Calculated properties

Formula, Space group, Case, Theory, Remark, Result, observed
SnGe2SeTe2, Cm, [010] axis strained uniaxially by +1.5%, r2SCAN, -, cell length a 18.65 Å; lattice parameter b 4.266 Å; cell length c 4.346 Å; ρ 5.813 g/cm^3; average nearest-neighbour interatomic distance 2.744 Å; shortest Ge nearest-neighbour distance 2.613 Å, -
manganese indium tantalum oxide (Mn2InTaO6), R3, -, PBEsol+SOC, -, total magnetic moment per atom 0.00 μ_B/atom, -
WIrCo2 intermetallic, Cmcm, (010) in-plane biaxial strain of -0.8%, PBEsol+DMFT, -, largest lasting magnetic moment of any d shell in the paramagnetic regime 0.241 Bohr magnetons; instantaneous d-shell moment (maximum over sites) 1.461 Bohr magnetons; quasi-particle mass in units of the bare band mass 1.406, -
lead sulfide (PbS), I4/mmm, -, r2SCAN+rVV10, -, formation energy per atom -0.64 eV per atom, PbS (Fm-3m): formation enthalpy = -100.4 kJ/mol (298 K)
indium sulfide (InS), P63/mmc, under 8 GPa, GLLB-SC, -, hole effective mass (harmonic mean over directions) 0.364 mₑ, -
InSiO3, P-31m, [1-100] axis strained uniaxially by -1%, G0W0+BSE, -, index of refraction n at a wavelength of 589 nm accounting for electron-hole attraction 1.912, -
FeNi5 intermetallic, P-62m, -, MS-B86bl, doubtful: it includes the strain energy of another functional's geometry, formation energy per atom -0.03 eV per atom, -
sodium aluminum selenide (NaAlSe2), I4/mcm, -, PBEsol, -, elastic modulus C33 112.1 GPa; elastic modulus C44 14.94 GPa; νH 0.298, -